Calculated properties

Task: estimate the PBEsol on HSE06 geometries result for Ca on Al's site next to O on N's site in wurtzite AlN (P63mc) (charge +1, spin 1/2, about C1 symmetry, nucleus: Al with 4 N at 1.86 to 1.94 Å, 1.94 Å from the atom with the most spin) (remark: the isotropic part lacks core polarization).
Answer: ²⁷Al Fermi contact coupling A_iso -14.9 MHz and ²⁷Al dipolar hyperfine coupling b (A_∥ = a_iso + 2b) 0.72 MHz